Formula & Symmetry & System & Functional & Result \\
\hline
MnB2O4 & P21/c & - & r2SCAN+U & total magnetic moment per atom 0.00 μ_B/atom \\
strontium zirconium nitride SrZr3N4 & R-3m & - & r2SCAN & degree of current spin polarization (negative when minority-spin dominated) 0.00 %; lowest plasma frequency ωp along any direction 3.94 eV; maximum plasma frequency over all directions 4.87 eV; ρλ product 17.0 10⁻¹⁶ Ω m²; ρλ along the best axis 14.6 10⁻¹⁶ Ω m²; worst-axis ρλ product 25.3 10⁻¹⁶ Ω m² \\
K2HgSiTe4 & I-42m & - & r2SCAN & average volume per atom 33.8 A^3/atom \\
manganese aluminum silicide MnAl2Si & P21/c & - & r2SCAN & B0 130 GPa \\
Cu2BeSiTe4 & I-42m & temperature: 300, grain: 20, mass of: Be, mass: 112.4 & Boltzmann equation in r2SCAN+rVV10, with Be's mass set to 112.4 & orientation-averaged phonon thermal conductivity at room temperature from the Boltzmann transport equation using r²SCAN and a modified mass for one element 10.01 W/mK; lattice thermal conductivity along the most conductive direction at room temperature (BTE, r2SCAN, atomic mass of one element changed) 10.49 W/mK; smallest principal component of the lattice thermal conductivity tensor at room temperature from the Boltzmann transport equation with r²SCAN and a modified mass for one element 9.05 W/mK; lattice thermal conductivity anisotropy κ_max/κ_min at room temperature with one element's mass changed (BTE, r2SCAN) 1.16; mean phonon thermal conductivity of the isotopically pure crystal at room temperature from the Boltzmann transport equation in r2SCAN, with the mass of one element altered 10.24 W/mK; r²SCAN BTE mode-averaged phonon linewidth normalized by frequency at room temperature with mass substitution on one element 0.92 % \\
Ba-Ag-Au compound Ba3Ag4Au4 & Immm & - & Eliashberg theory (on r2SCAN's linear response, with PBEsol's spin-orbit correction) & γ (r2SCAN, with SOC correction if any) 10.25 mJ/(mol K²); anisotropic Eliashberg Tc (r2SCAN, with any spin-orbit correction) 0.0 K; λe-ph 0.28; isotropic Migdal–Eliashberg critical temperature 0.0 K; electron–phonon coupling constant times mean square phonon energy (r2SCAN, including any spin–orbit correction) 20 meV²; Allen-Dynes logarithmic average frequency ωln (r2SCAN, any SOC correction included) 6.6 meV \\
barium scandium arsenide Ba2ScAs2 & Ibam & - & r2SCAN & B0 40 GPa \\
Mn-Ni-Sn compound Mn5Ni8Sn3 & R-3m & - & phonons alone in PBEsol, with the spins held in order, at 300 K & electronic mean free path ℓ (300 K, phonon scattering only) 10.9 nm; phonon-limited electrical resistivity at room temperature 14.11 micro-ohm cm \\